orthorhombic CeYSc2O6 (space group Pmn21, orthorhombic) | r2SCAN+U (remark: the magnetic order is undecided) | energy by which FM order is favored over the best competing order: 0.0 meV per magnetic atom
cubic Rb2CdPdCl6 (space group Fm-3m, cubic) | r2SCAN+rVV10 | energy by which FM order is favored over the best competing order: -125 meV per magnetic atom
tetragonal iron(II,III) oxide (space group I41/amd, tetragonal) | r2SCAN+U | energy by which FM order is favored over the best competing order: -104.3 meV per magnetic atom
monoclinic Cs2FeO(PO4) (space group Cc, monoclinic) | r2SCAN+U | energy by which FM order is favored over the best competing order: -192 meV per magnetic atom
monoclinic iron tellurate (space group P21, monoclinic) | r2SCAN+rVV10 | energy by which FM order is favored over the best competing order: -219 meV per magnetic atom
monoclinic CdRuBr6 (space group C2, monoclinic) | r2SCAN+rVV10 | energy by which FM order is favored over the best competing order: -11 meV per magnetic atom
tetragonal CaMnO4 (space group I41/amd, tetragonal) | r2SCAN | energy by which FM order is favored over the best competing order: 18 meV per magnetic atom
orthorhombic Li4CuZnO4 (space group Pmm2, orthorhombic) | r2SCAN | energy by which FM order is favored over the best competing order: -2.4 meV per magnetic atom
rhombohedral NbVCl6 (space group R-3, rhombohedral) | r2SCAN+U | energy by which FM order is favored over the best competing order: -31.4 meV per magnetic atom
tetragonal MnVO4 (space group I41md, tetragonal) | r2SCAN+U | energy by which FM order is favored over the best competing order: 21 meV per magnetic atom
tetragonal MnPtO4 (space group I41md, tetragonal) | r2SCAN+U | energy by which FM order is favored over the best competing order: -18 meV per magnetic atom
monoclinic Pb4CuO5 (space group C2/m, monoclinic) | r2SCAN | energy by which FM order is favored over the best competing order: -10.1 meV per magnetic atom
tetragonal Ba2TaMoO6 (space group P4/mmm, tetragonal) | r2SCAN | energy by which FM order is favored over the best competing order: -357 meV per magnetic atom
monoclinic LiTiVF6 (space group C2/c, monoclinic) | r2SCAN | energy by which FM order is favored over the best competing order: -0.7 meV per magnetic atom
tetragonal LaMnGa2Al (space group I-4m2, tetragonal) | r2SCAN | energy by which FM order is favored over the best competing order: 100 meV per magnetic atom
triclinic Tl3MnFeS4 (space group P1, triclinic) | r2SCAN | energy by which FM order is favored over the best competing order: -406 meV per magnetic atom